Ti3MoFe8 (R3m), (11-23) surface / DFT-r2SCAN / surface energy σ: 2.68 J m-2